First-principles data

When TiWRu$_2$ (space group P4/mmm) is calculated with PBE, the ΔE$_f$ is -0.26 eV per atom.

We ran PBEsol on InAlPAs (space group R3m) (+2% biaxial strain in the (10-10) plane) and found that its elastic strain energy is 7.638 meV/atom and its avg. in-plane stress (+ = tension) is 2.513 GPa.

When PbSnSe2 (space group R-3m) is calculated with MACE-MPA-0 (machine-learned potential), the average volume per atom is 29.0 Å3/atom.

We ran r²SCAN on ZrN (zirconium nitride) (space group P6$_3$/mmc) (-4.5% biaxial strain in the (0001) plane, other dimensions held) and found that its average DOS within approximately ±0.2 eV of the Fermi level is 0.264 states/eV per atom.

When ZnB₂ZrO₆ (space group R3̄, No. 148) (constrained to the CdB₂ZrO₆ lattice) is calculated with HSE06@PBE, the calculated lowest direct band-gap energy E$_{dir}$ is 5.754 eV.

We ran PBE on tetragonal diiron arsenide (space group P4/nmm) (-0.75% biaxial strain in the (001) plane) and found that its average DOS within approximately ±0.2 eV of the Fermi level is 0.958 states/eV per atom, its near-E$_F$ spin polarization is -72.30 %, its max. atomic spin moment m$_s$ is 2.432 μ_B, its elastic strain energy is 1.031 meV/atom and its avg. in-plane stress (+ = tension) is -1.088 GPa. When unstrained Fe2As (Cu2Sb type, P4/nmm) is measured, the ordered moment is 2.05 μB (for Fe, M(II) site).

When ScZrVMn (space group Pmmm) is calculated with PBE (remark: not the ground state), the calculated band gap E$_g$ is 0.00 eV.

We ran r²SCAN on Ti$_2$NbTa$_2$C$_5$ (space group R3m) and found that its calculated band gap E$_g$ is 0.00 eV.

We ran PBE on ordered Hf$_{0.5}$Ti$_{0.5}$SiO$_4$ (space group I$\bar{4}$m2) and found that its static relative permittivity is 18.7.

We ran PBE on ordered Mg$_{0.5}$Zn$_{0.5}$O (space group P4/mmm) (+2% uniaxial strain along [100]) (remark: doubtful) and found that its reciprocal of the direction-averaged inverse hole effective mass is 0.738 m0.

We ran PBEsol on HgPbSTe (space group R3m) (on the lattice of CdPbSTe) and found that its average DOS within approximately ±0.2 eV of the Fermi level is 0.272 states/eV per atom and its ⟨v$_F$⟩ is 5.067 10⁵ m/s.

We ran PET-OMat-S (machine-learned potential) on FePt$_2$Co (space group Pmmm) and found that its average volume per atom is 13.1 Å3/atom.

When ordered In$_{0.5}$Al$_{0.5}$Sb (space group P$\bar{4}$m2) (-0.75% biaxial strain in the (001) plane) is calculated with GW (G₀W₀@PBE), the calculated lowest direct band-gap energy E$_{dir}$ is 0.816 eV.

When ordered W$_{0.5}$Mo$_{0.5}$O$_3$ (space group P4cc) (-2.25% biaxial strain in the (001) plane) is calculated with r²SCAN, the perpendicular strain ε$_⊥$ along the (001) normal is 1.402 %.

We ran PBE on an isolated sheet of Bi$_2$GaSbTe$_6$ and found that its E$_{vac}$ − E$_{VBM}$ is 5.08 eV.

We ran r²SCAN+rVV10 on Ti$_3$Mo$_3$Co$_7$ (space group R3m) and found that its average DOS within approximately ±0.4 eV of the Fermi level is 1.266 states/eV per atom.